When GaP (F-43m) with Si on 3.12% of the P sites (7.7×10²⁰ cm⁻³) (periodic array of neutral dopants, at the undoped r2SCAN lattice, no spin-orbit coupling) is calculated with TASK on r2SCAN geometries (remark: not checked against measurements), the number of free holes per dopant is 1.

We ran r2SCAN on r2SCAN+rVV10 geometries on Cd-doped γ-InSe (space group R3m), 6.25% Cd on the In sublattice, 1.1×10²¹ cm⁻³ (3D bulk layered phase, charge-neutral ordered dopants, site bonded to 3 Se and 1 In, lower half of its layer along z, undoped r2SCAN+rVV10 cell, 3m dopant site, no spin-orbit) (remark: not checked against measurements; another form is close in energy, and other methods may prefer it) and found that its number of free holes per dopant is 1.

When GaAs (space group F-43m) doped with Hg to 1.4×10²¹ cm⁻³ (6.25% substitution of Ga) (neutral dopants on a regular lattice, r2SCAN cell of the dopant-free crystal, SOC off) is calculated with HSE06 on r2SCAN geometries (remark: not checked against measurements), the number of free holes per dopant is 1 and the theoretical band gap of the undoped host is 1.300 eV.

We ran HSE06 on r2SCAN geometries on BAs (space group F-43m) doped with Mg to 2.3×10²¹ cm⁻³ (6.25% substitution of B) (neutral dopants on a regular lattice, r2SCAN cell of the dopant-free crystal, SOC off) (remark: not checked against measurements) and found that its number of free holes per dopant is 1 and its theoretical band gap of the undoped host is 1.820 eV.

When ZnTe (space group F-43m) doped with Cu to 1.1×10²¹ cm⁻³ (6.25% substitution of Zn) (neutral dopants in a periodic supercell, lattice constants fixed at the undoped r2SCAN+rVV10 values, without SOC) is calculated with HSE06 on r2SCAN geometries (remark: not checked against measurements), the number of free holes per dopant is 1 and the theoretical band gap of the undoped host is 2.283 eV.

We ran LAK on r2SCAN+rVV10 geometries on 2H-MoTe2 (P63/mmc) with Nb on 2% of the Mo sites (2.6×10²⁰ cm⁻³) (bulk layered crystal, periodic array of neutral dopants, at the undoped r2SCAN+rVV10 lattice, no spin-orbit coupling) (remark: not checked against measurements) and found that its number of free holes per dopant is 1.

We ran r2SCAN on heavily doped GaSb (F-43m) with 3.12% substitution of Sb by C ([C] = 5.5×10²⁰ cm⁻³) (neutral dopants in a periodic supercell, lattice constants fixed at the undoped r2SCAN+rVV10 values, without SOC) (remark: not checked against measurements) and found that its number of free holes per dopant is 1.

We ran TASK on r2SCAN geometries on heavily doped GaSb (F-43m) with 3.12% substitution of Ga by Mg ([Mg] = 5.5×10²⁰ cm⁻³) (neutral dopants in a periodic supercell, lattice constants fixed at the undoped r2SCAN+rVV10 values, without SOC) (remark: not checked against measurements) and found that its number of free holes per dopant is 1.

When heavily doped GaP (F-43m) with 3.12% substitution of Ga by Mg ([Mg] = 7.7×10²⁰ cm⁻³) (neutral dopants on a regular lattice, r2SCAN cell of the dopant-free crystal, SOC off) is calculated with r2SCAN (remark: not checked against measurements), the number of free holes per dopant is 1.

When Ge (Fd-3m) with Mg on 0.781% of the Ge sites (3.4×10²⁰ cm⁻³) (periodic array of neutral dopants, at the undoped r2SCAN lattice, no spin-orbit coupling, conduction band edge taken at L) is calculated with r2SCAN (remark: not checked against measurements), the number of free holes per dopant is 2.

We ran HSE06 on r2SCAN geometries on heavily doped GaP (F-43m) with 3.12% substitution of Ga by Cd ([Cd] = 7.7×10²⁰ cm⁻³) (neutral dopants on a regular lattice, r2SCAN cell of the dopant-free crystal, SOC off) (remark: not checked against measurements) and found that its number of free holes per dopant is 1 and its theoretical band gap of the undoped host is 2.262 eV.

When GaAlAs2 (P-4m2) with Cd on 6.25% of the Ga sites (6.8×10²⁰ cm⁻³) (ordered alloy, periodic array of neutral dopants, at the undoped r2SCAN lattice, no spin-orbit coupling) is calculated with HSE06 on r2SCAN geometries (remark: not checked against measurements), the number of free holes per dopant is 1 and the theoretical band gap of the undoped host is 1.825 eV.